Simulation summary

| compound | space group | system | method | remark | result |
|---|---|---|---|---|---|
| TlGeSbBr₆ | #149 | neutral interstitial O atom, 27-atom host supercell | HSE06 | - | theoretical largest spacing between adjacent energy levels near the Fermi level 2.164 eV; theoretical energy gap between occupied and unoccupied states 0.315 eV |
| B4PAs2Sb | Cm | (010) surface, 5.1 Å film | PBEsol+D3(BJ) | doubtful: it includes the strain energy of another functional's geometry | surface formation energy 1.96 J m-2 |
| K₅H₄F | #71 | (100) surface plane, d_slab = 3.9 Å | HISS | doubtful: it includes the strain energy of another functional's geometry | surface formation energy 0.29 J m-2 |
| CuC₂N₃ | #63 | Al replacing C, site fraction 1/12 | HSE06+D3 | - | a 3.724 Å; b-axis lattice constant 6.139 Å; lattice constant c 15.70 Å; average distance from the dopant site to its 2 nearest neighbors 1.746 Å; change in average atomic volume 2.969 % |